Simulation summary

We ran hybrid DFT (HSE06) on orthorhombic Ga1 Rh1 Y1 (No. 62) (r2SCAN structure, axes b < a < c) and found that its areal ballistic conductance for transport normal to the (001) plane is 0.224 ×10¹⁵ S/m², its areal ballistic conductance for transport normal to the (100) plane is 0.455 ×10¹⁵ S/m², its areal ballistic conductance for transport normal to the (010) plane is 0.628 ×10¹⁵ S/m², its areal ballistic conductance for transport normal to the (110) plane is 0.624 ×10¹⁵ S/m², its areal ballistic conductance for transport normal to the (101) plane is 0.376 ×10¹⁵ S/m² and its areal ballistic conductance for transport normal to the (011) plane is 0.561 ×10¹⁵ S/m².
We ran DFT (r2SCAN) on sigma-9 (114)[11̄0] symmetric tilt grain boundary in bcc Mo containing Fe (substituting on the most open Mo site, one solute atom per 0.84 nm²) (remark: this method missed its lab check) and found that its segregation energy from substitutional solution in bulk molybdenum (negative when the solute is bound) is -0.05 eV.
We ran rev-vdW-DF2 on the band of the symmetric Sn-H stretch of SnH3 bonded to Si (one mode per cell) at the reacting site after the step SnH4(g) → SnH3* + H* (at an adatom and the nearest rest atom (bare Si and bare Si)) on clean Si(111)-2×2 with adatoms (1.5 nm² cell) (remark: the product may have lower forms) and found that its harmonic vibrational frequency is 1813 cm⁻¹.
When Mo/MoSi₂(101̄1) (atomic adlayer, Si-terminated hexagonal-phase substrate) (1.07 nm² cell) is calculated with optB88-vdW//rev-vdW-DF2 (remark: not checked against measurements; the surface itself rearranges; lies above a mixture of thinner and denser layers in rev-vdW-DF2), the E_f per adsorbate at 3.7 nm⁻² (average, referenced to bulk Mo) is 0.83 eV and the E_f per adsorbate at 5.6 nm⁻² (average, referenced to bulk Mo) is 0.76 eV.
When the reaction Si-H + H2S → Si-SH + H2 of one molecule with one Si-H bond in a-SiN:H with 20 at.% H (Si₄₄N₆₂H₂₆ model) (at one 1.48 Å bond picked as typical, with the attacked Si bonded to 2 H and 2 N, and the leaving H to 1 Si) is calculated with transition-state theory on r2SCAN+rVV10 (remark: not checked against measurements; the glass is a bond-switching model; other bonds change too; may be several orders of magnitude too high; includes the molecule's move from another atom, where it may react more easily; no tunnelling or back reaction), the log10(k/s⁻¹) at 25 °C, with the molecule already next to the bond is -4.2.
We ran LAK on r2SCAN geometries on a Ga atom (bonded to 5 O; 3.76 Å from the defect) at an O vacancy holding one H (charge +1; as H on metal; the missing O was bonded to 1 Ga and 3 Zn; nearest metals Ga at 1.9 Å, Zn at 2.1 Å, Zn at 2.7 Å, Zn at 3.3 Å and Zn at 3.4 Å) in amorphous InGaZnO₄ with a low mass density of 5.53 g cm⁻³ (remark: such values missed their lab check; a learned potential made the glass) and found that its ⁷¹Ga quadrupole coupling C_Q (eQV_zz/h) is -11.0 MHz.
We ran HSE06 on r2SCAN geometries on a Ga atom (neighbours O at 1.84, 1.87 and 1.87 Å; nearest metal Ga at 3.17 Å; 1.9 Å from the defect) with the most spin in its sphere at an O vacancy (charge +1; the missing O was bonded to 1 In, 1 Ga and 1 Zn; nearest metals Ga at 1.9 Å, Zn at 2.5 Å, In at 2.6 Å, In at 3.1 Å and Ga at 3.4 Å) in In-Ga-Zn oxide (amorphous, 3:2:1 metal atomic ratio) (remark: a learned potential made the glass; it may ionize in a larger cell; this form is never the stable one in HSE06) and found that its integrated s spin density within the atom's PAW sphere is 0.134 electrons, its p-projected spin density integrated over the atomic PAW sphere is 0.115 electrons and its spin-up minus spin-down d occupation in the atom's PAW sphere is 0.006 electrons.
We ran optB88-vdW//rev-vdW-DF2 on cyclo[CH2CH2CHCHCH] adsorbed on Rh(111) (remark: the same calculation in rev-vdW-DF2 missed its lab check) and found that its formation energy with CH₄(g) and H₂(g) as reference states is 3.66 eV.
We ran DFT (PBEsol) on wurtzite Al₀.₇₅Sc₀.₂₅N doped with 8.33% Ga on the cation sites ((0001) film at +3% biaxial strain, one quasi-random Al32Sc12Ga4N48 cell, uniform polarization reversal through the layered hexagonal structure) (remark: the same calculation in r2SCAN+rVV10 missed its lab check; real films switch at far lower fields) and found that its homogeneous-switching coercive field from the path's steepest slope, forward is 12.1 MV/cm and its intrinsic coercive field from the maximum slope of the switching path, backward is 11.5 MV/cm.
We ran DFT (r2SCAN) on a Sb dopant on a P site (SbP) in In1 P1 (neutral) and found that its on-site IFC of Sb (isotropic) is 10.2 eV/Å².
We ran transition-state theory on ωB97M-V//r2SCAN+rVV10 on the reaction O-H* + Si3H8 → O-SiH(SiH3)2* + H2 on amorphous SiO₂ with 4.1 OH/nm² (1.45 nm² cell, gas at 10 Pa) (remark: r2SCAN+rVV10 missed its lab check on sticking probabilities; one patch of a glass that a learned potential made; the slab has a lower form) and found that its kB T² d ln k/dT for the reaction from the adsorbed state at 250 °C is 1.75 eV, its decadic logarithm of the rate coefficient in s⁻¹ for reaction out of the adsorbed state at 250 °C is -5.1, its log10(k_rev/s⁻¹) at 250 °C is -12.2 and its log10 of the reaction probability per impingement at T = 250 °C is -16.3.
We ran rev-vdW-DF2 on the reaction COH* → OH* + C* on Ru(10-11) (remark: not checked against measurements) and found that its reaction energy at infinite separation of the adsorbed species is -0.77 eV.
We ran r2SCAN on r2SCAN+rVV10 geometries on a surface Hf atom (bonded to 6 O, and to F of the adsorbate; 1.6 Å below the adsorbate-free surface's top heavy atom; one of 2 alike) beside intact adsorbed MoF6 on hydroxylated m-HfO₂(1̄11) with terminal and bridging OH coverages of 2.3 and 2.3 nm⁻² (coverage 0.76 per nm²) (remark: partly dissociated, with a bond stretched by over 18%) and found that its Hf Bader charge (ground state) is 2.69 e and its Bader charge of Hf with the core hole (hole charge included) is 2.87 e.
We ran r2SCAN+rVV10 on tetrakis(dimethylamido)molybdenum adsorbed on a full inhibitor layer of (dimethylamino)trimethylsilane (bound by SiMe3(NMe2) → SiC5H14N* + ½ H2; 2.0 per nm²), less one molecule per cell, on clean W(110) surface (1.48 nm² cell) (remark: not checked against measurements) and found that its E_ads of the molecule (negative = bound) is -3.04 eV.
We ran DFT (r2SCAN) on a La dopant on a Sc site (LaSc) in cubic Al3 Sc1 (No. 221) and found that its net Bader charge of lanthanum is 0.57 e, its local magnetic moment on La is 0.0 μB, its trace of the relaxation volume tensor is 17.7 Å³ and its minimum La-Al distance is 2.98 Å.
When gaseous MoMeF2 (name: difluoro(methyl)molybdenum) is calculated with PBE0-D3(BJ)//ωB97X-D3(BJ) (remark: not checked against measurements), the vertical IE is 8.86 eV, the adiabatic IP is 8.47 eV, the vertical EA is 0.58 eV, the adiabatic electron affinity (AEA) is 1.01 eV and the anion vertical detachment energy is 1.88 eV.
When butanoic acid adsorbed on clean Cu(111) surface (0.88 nm² cell, gas at 10 Pa) is calculated with transition-state theory on r2SCAN+rVV10, the log10 of the equilibrium fractional coverage by the intact molecule at 250 °C, ignoring reactions is -5.3.
We ran r2SCAN+rVV10 on a 3-atom Al cluster on bare GaN(10-10) (lowest form found, unreacted with the surface) (remark: this method missed its lab check; the program warned about an electronic state) and found that its Eb = [n E_adatom/slab − E_cluster/slab − (n − 1) E_slab]/n is 0.43 eV, its energy required to detach a single atom from the cluster onto the bare surface as an isolated adatom is 0.66 eV, its ΔE per atom relative to bulk metal is 0.22 eV and its Eb/n relative to isolated gas-phase atoms (positive = bound) is 3.52 eV.
We ran DFT (PBEsol) on a P dopant on a Si site (PSi) in orthorhombic Si2 Zr1 (No. 63) (the 4c Si site whose nearest neighbor is Si at 2.60 Å) (remark: not checked against measurements) and found that its defect formation energy relative to the lowest-energy P site at the Zr-rich limit where a native defect becomes spontaneous is 0.09 eV, its defect formation energy relative to the lowest-energy P site at the Si-rich limit where a native defect becomes spontaneous is 0.13 eV and its defect formation energy relative to the lowest-energy P site, with chemical potentials halfway between their extremes is 0.09 eV.
We ran DFT (r2SCAN) on B-doped SiGe (F-43m, 7.3×10²⁰ cm⁻³, 3.12% of Ge sites substituted) (ordered alloy, periodic array of neutral dopants, at the undoped r2SCAN lattice, no spin-orbit coupling) (remark: not checked against measurements) and found that its number of valence-band holes per acceptor is 1.
We ran ωB97M-V without VV10//ωB97X-D3(BJ) on gaseous RuS2 (name: ruthenium disulfide) (remark: not checked against measurements; a ground state's spin is unsure) and found that its α_iso (static, electronic) is 13.3 Å³.
When the SiBr₂I₂/HfSi(210) adsorption system (Si-terminated surface, crystal axes chosen so that b < c < a) is calculated with r2SCAN+rVV10//rev-vdW-DF2 (remark: the same calculation in rev-vdW-DF2 missed its lab check; an adsorbate has partly split; some starts fell apart, so it may be short-lived), the adsorption energy E_ads (negative = bound) is -3.03 eV and the ΔE_form (ref. HBr(g), SiH₄(g), HI(g), H₂(g)) is -5.96 eV.
We ran r2SCAN molecular dynamics on the recoil ejection of Si(NH2) from the surface of rearranged a-Si₃N₄ slab with NH₂ and NH species (kick along the outward normal to the group Si(NH2) as a whole, which has 3 Si-N bonds to the surface and whose Si lies 2.25 Å below the highest atom, 1.16 nm² cell at 0 K, one trajectory after a recoil of 15.18 eV) (remark: a learned potential made the glass) and found that its rise in potential energy 6.63 fs into the simulation is 2.58 eV, its rise in potential energy 14.79 fs into the simulation is 6.71 eV, its rise in potential energy 24.56 fs into the simulation is 9.64 eV, its rise in potential energy 43.01 fs into the simulation is 11.04 eV, its rise in potential energy 70.24 fs into the simulation is 11.38 eV and its rise in potential energy 97.23 fs into the simulation is 11.94 eV.
When the isolated neutral O–Ne diatomic system (lowest electronic state found, relative to the separate atoms) is calculated with scalar-relativistic LDA (remark: not checked against measurements), the pair interaction energy at an interatomic distance of 1.3 Å is 3.494 eV, the pair interaction energy at an interatomic distance of 1.4 Å is 2.659 eV, the pair interaction energy at an interatomic distance of 1.5 Å is 2.246 eV, the pair interaction energy at an interatomic distance of 1.6 Å is 1.422 eV, the pair interaction energy at an interatomic distance of 1.8 Å is 0.455 eV and the pair interaction energy at an interatomic distance of 2 Å is 0.100 eV.
When SiH₂Cl₂_ad → SiHCl₂_ad + H_ad on TiSi₂(021) (C49 phase, Si termination, axes b > c > a) is calculated with RPBE//rev-vdW-DF2 (remark: not checked against measurements), the reaction energy at infinite separation of the adsorbed species is -0.62 eV.
We ran a mean-field microkinetic model on optB88-vdW//rev-vdW-DF2 (worse than guessing on published processes) on thermal ALD of NiAl on Al/Ni-terminated NiAl(110) from Ni(tmeda)Cl2, then AlH(CH3)2 (doses: 10 Pa for 2 s then 100 Pa for 10 s, with 5 s purges, tmeda: tetramethylethylenediamine) (remark: this model missed its lab check; the model has no sink for the precursor's carbon, so any that stays limits growth; saturation is unsure, as dense layers rebuild the surface; no growth of NiAl, with solid C favoured; that may be false, as this functional puts deposition too far uphill) and found that its net Al gain per ALD cycle at a substrate temperature of 200 °C is 0.12 atoms/nm² and its net Ni gain per ALD cycle at a substrate temperature of 200 °C is 0.00 atoms/nm².
When the reactant complex of the gas-phase abstraction Ru(CH2CHCHCH2)(PhEt) + OH → Ru(cyclo[C(CH2CH2)CHCHCHCHCH])(CH2CHCHCH2) + H2O (doublet; PhEt: ethylbenzene) is calculated with ωB97X-D3(BJ), the carbon–hydrogen distance for the bond that the reaction cleaves is 1.10 Å, the Mayer bond order of the C–H bond broken in the reaction is 0.96, the O–H distance (bond formed in the reaction) is 2.92 Å and the Mayer bond order of the new O–H bond made by the reaction is 0.00.
When the reaction C2H5O* + H2 → C2H6O + H* at a full inhibitor layer of iodoethane (bound by EtI + H* → C2H5* + HI; 4.5 per nm²) on amorphous Al₂O₃ with 7.2 OH/nm² (1.11 nm² cell, gas at 10 Pa) is calculated with transition-state theory on ωB97M-V//r2SCAN+rVV10 (remark: r2SCAN+rVV10 missed its lab check on layers' densities and losses; a lower path may exist; one patch of a glass that a learned potential made; the slab has a lower form), the kB T² d ln k/dT for the reaction from the adsorbed state at 250 °C is 1.85 eV, the decadic logarithm of the rate coefficient in s⁻¹ for reaction out of the adsorbed state at 250 °C is -7.8, the log10(k_rev/s⁻¹) at 250 °C is 12.0 and the log10 of the reaction probability per impingement at T = 250 °C is -20.4.
When the gas-phase dissociation NbCl5(NH3)⁺ → NbCl4(NH3) + Cl⁺ is calculated with ωB97M-V//ωB97X-D3(BJ) (remark: not checked against measurements), the D(0 K) is 6.08 eV.
We ran optB88-vdW//rev-vdW-DF2 on the reaction AlH2(acac)* → AlH(acac)* + H* on Al/Ir-terminated IrAl(110) (acac: acetylacetonate) (remark: this method puts whole depositions too far uphill; a bond is so stretched that an adsorbate may be little more than its pieces) and found that its reaction energy at infinite separation of the adsorbed species is -0.17 eV.
When interstitial Ni in Al3Ni (Pnma) is calculated with DFT (PBEsol) (remark: the same calculation in r2SCAN missed its lab check on diffusion in compounds), the migration energy along a is 1.34 eV, the sum of defect formation energy and migration barrier along a, stoichiometric crystal at 300 °C is 2.50 eV, the b-axis migration barrier is 0.78 eV, the activation energy for diffusion along b (formation + migration), stoichiometric crystal at 300 °C is 1.94 eV, the migration barrier along c is 1.34 eV and the activation energy for diffusion along c (formation + migration), stoichiometric crystal at 300 °C is 2.50 eV.
When gaseous B(SiH3)Cl (name: chloro(silyl)boron) is calculated with ωB97M-V//ωB97X-D3(BJ) (remark: not checked against measurements; a ground state's spin is unsure), the adiabatic electron affinity (AEA) is 0.85 eV.